Computed values

At the DFT-r2SCAN level, Mn6BGe2 (P-62m) (+1.5% uniaxial strain along [11-20]) shows a magnetic moment of 2.10 μB/atom.